Simulation summary

* Be-doped layered hexagonal ZnO (25% of cation sites, layers held flat), zero external stress, random alloy modelled by one Zn36Be12O48 SQS: GGA-PBEsol (remark: the same calculation in HSE06 missed its lab check) computed band gap (counting any defect levels) 1.6 eV
* wurtzite-type AlN with boron substituted on 4.17% of the cation sites, stress-free, single Al46B2N48 special quasirandom structure, collective polarization reversal through the hexagonal-BN-like intermediate: HSE06 on r2SCAN+rVV10 geometries computed band gap (at the transition state) 4.4 eV
* monoclinic P21/c ZrO2 with 9.38% cation-site Zn doping and 4.69% of O sites vacant for charge compensation, zero external stress, random alloy modelled by one Zr29Zn3O61 SQS: HSE06 on r2SCAN+rVV10 geometries (remark: not checked against measurements) computed band gap (counting any defect levels) 5.0 eV
* wurtzite AlN with Zn on 2.08% of the cation sites and O on 2.08% of the anion sites, stress-free, one quasi-random Al47ZnN47O cell, lowest unconstrained path found for polarization reversal in 48 formula units: HSE06 on r2SCAN+rVV10 geometries computed band gap (at the transition state) 4.9 eV
* polar orthorhombic ZrO2 (space group 29) with a cation-site Ti fraction of 6.25%, Zr30Ti2O64 SQS (one configuration), (001) film strained biaxially by -1%, collective polarization reversal, anions crossing the cation planes, Pbcm-mediated: HSE06 on r2SCAN+rVV10 geometries computed band gap (at the transition state) 4.8 eV
* hafnium-doped, cation-deficient Al0.67Sc0.33N, hexagonal BN-like polymorph with planarity enforced, 6.25% dopant and 2.08% compensating vacancies on cation sites, zero external stress, random alloy modelled by one Al28Sc16Hf3N48 SQS: HSE06 on r2SCAN+rVV10 geometries (remark: this method missed its lab check) computed band gap (counting any defect levels) 2.6 eV
* N-doped Pca2₁ HfO2 with N substituting on 6.25% of the anion sublattice and compensating O vacancies on 3.12% of O sites, σ = 0, Hf32O58N4 supercell: HSE (remark: not checked against measurements) computed band gap (counting any defect levels) 4.8 eV
* rock salt-type GaN:Y (8.33% of cations), zero external stress, random alloy modelled by one Ga44Y4N48 SQS: HSE06 on r2SCAN+rVV10 geometries (remark: this method missed its lab check) computed band gap (counting any defect levels) 1.9 eV